First-principles data

Task: estimate the DFT (r2SCAN) result for a defect pair of a zinc-for-gallium substitution and a tin-for-gallium substitution in ZB GaAs (defect charge of 0).
Answer: Ga Bader charge (mean of 4 atoms, 5.3 Å from defect centre) 0.67 e and net Bader charge of one gallium atom located 6.0 Å from the centre of the defect 0.67 e

Task: estimate the DFT (r2SCAN) result for a defect pair of interstitial copper and a gallium-for-aluminum substitution in alpha-Al2O3 (charge +1, atom: Ga with 6 O at 1.87 to 2.12 Å, part of the defect).
Answer: ground-state q_Bader(Ga) 1.97 e

Task: estimate the r2SCAN on r2SCAN+rVV10 geometries result for a Ga atom (in C2H6Ga; bonded to 2 C, and to F and O of the surface) of reacted GaMe3 (split into C2H6Ga (on F and O) and CH3 (on Zn)) on wurtzite ZnO(10-10) bearing 11.9 F per nm² after fluorination (adsorption density 0.75 nm⁻²) (remark: the surface is metastable, as it has a lower form; other products may be lower).
Answer: Bader atomic charge q(Ga) in the electronic ground state 1.46 e, Bader charge on core-ionised Ga, counting the hole's positive charge 1.78 e and increase in the adsorbate's Bader electron population with the core hole (an overestimate of the charge transfer) 0.23

Task: estimate the r2SCAN on r2SCAN+rVV10 geometries result for a surface Ga atom (bonded to 3 O, and to O of the adsorbate; 0.1 Å below the adsorbate-free surface's top heavy atom; Ga-O 1.81 to 1.87 Å, Ga-adsorbate O 1.89 Å) beside reacted HCOOH (split into CHO2 (on Ga) and H (on O)) on bare β-Ga2O3 (010) surface (adsorption density 0.73 nm⁻²) (remark: the surface is metastable, as it has a lower form; other products may be lower).
Answer: Bader atomic charge q(Ga) in the electronic ground state 1.93 e and Bader charge on core-ionised Ga, counting the hole's positive charge 2.33 e

Q: What does DFT (r2SCAN) give for vacancy-mediated migration of gallium in NbC (Fm-3m, No. 225) (replacing niobium, with a niobium-site vacancy as its partner)?
A: The Bader atomic charge of gallium in the transition-state configuration is 1.24 e, the μ(Ga) at the transition state is 0 Bohr magnetons, the relaxation volume ΔV_rel at the transition state is 4.5 Å^3, the d_min(Ga-C) at the TS is 2.00 Å and the d_min(Ga-Nb) at the TS is 2.58 Å.